{"formula": "shorted metal-ferroelectric-metal structure of Pca2_1 Hf0.5Zr0.5O2(111) with Ru(0001) as top and bottom electrodes", "case": "6 cation planes thick, ordered alloy, hcp Ru strained to fit the film, abrupt single-domain model, polarization counted from cubic fluorite, with Zn in place of all the outermost cations and 1 O removed for each outermost cation at its top interface, at the top electrode", "xc": "PBEsol with a finer k-mesh on r2SCAN+rVV10 geometries", "remark": "the same calculation in r2SCAN+rVV10 missed its lab check; includes any change in the interface's bonding", "Δφ_Bn on switching P from pointing toward the electrode to pointing away from it [eV]": 0.30}
{"formula": "shorted metal-ferroelectric-metal structure of Pca2_1 ZrO2(001) with Mo(110) as top and bottom electrodes", "case": "8 cation planes thick, bcc Mo strained to fit the film, abrupt single-domain model, polarization counted from cubic fluorite, with 1/2 N added for each outermost cation at its top interface, at the top electrode", "xc": "r2SCAN+rVV10", "remark": "this method missed its lab check; includes any change in the interface's bonding", "Δφ_Bn on switching P from pointing toward the electrode to pointing away from it [eV]": 0.68, "λ_eff of the electrode/film interface [Å]": 0.062}
{"formula": "zero-bias junction of FE ZrO2(001) (Pca2_1) with Ti-terminated TiC(111) on both sides", "case": "8 cation layers thick, TiC (NaCl structure) strained to the film's in-plane lattice, single-domain state, abrupt interfaces, polarization zero at cubic fluorite", "xc": "r2SCAN+rVV10", "remark": "this method missed its lab check; includes any change in the interface's bonding", "Δφ_Bn on switching P from pointing toward the electrode to pointing away from it [eV]": 0.13, "λ_eff of the electrode/film interface [Å]": 0.011}
{"formula": "short-circuited Pt(111)/Hf0.5Zr0.5O2(111)/Pt(111) capacitor with the film in the ferroelectric Pca2_1 phase", "case": "6 cation planes thick, ordered alloy, fcc Pt strained to fit the film, abrupt single-domain model, polarization counted from cubic fluorite, with 1/2 O removed for each outermost cation at its top interface, at the bottom electrode", "xc": "r2SCAN+rVV10", "remark": "this method missed its lab check; an electrode reconstructed; includes any change in the interface's bonding", "Δφ_Bn on switching P from pointing toward the electrode to pointing away from it [eV]": 0.07, "λ_eff of the electrode/film interface [Å]": 0.010}